Calculated properties

- Zr₂MnZn (P4/mmm, no. 123), at 5 GPa: r²SCAN cell length a 4.501 Å, cell parameter along the c axis 3.269 Å, crystal density 7.590 g/cm^3, average nearest-neighbor distance 2.782 Å, shortest Zr nearest-neighbour distance 2.782 Å, longest center-to-vertex distance in the Zr coordination polyhedron 2.782 Å
- HfRh3B (Pm-3m): B3LYP calculated electronic band gap 0.00 eV
- SrRuTeO₆ (P312, no. 149): SCAN0 magnetization M 0.22 μ_B/atom
- IrSnTe₄ (C2, no. 5): HSE06 (remark: doubtful: it includes the strain energy of another functional's geometry) formation energy per atom -0.27 eV/atom
- Sc₄ZrN₅ (I4/m, no. 87), +1% biaxial strain in the (100) plane: PBEsol density of states within about 0.2 eV of the Fermi energy 0.144 states/eV per atom, strain energy per atom 3.537 meV per atom, mean biaxial stress (tension positive) 4.937 GPa
- VCr₇ (I4/mmm, no. 139), at 6 GPa: MACE-MPA-0 (machine-learned potential) modulus of rigidity (Hill average) 121.2 GPa, Young's modulus E in the Hill approximation 311.6 GPa, C11 390.0 GPa, C12 210.5 GPa, C13 122.5 GPa, C33 482.9 GPa
- SnHfMoS6 (P3m1), at 6 GPa: r2SCAN+SOC density of states within about 0.2 eV of the Fermi energy 0.180 states/eV per atom
- RuRhNi₂Cu₈ (I4/mmm, no. 139): LDA (remark: doubtful: it includes the strain energy of another functional's geometry) formation energy per atom 0.12 eV/atom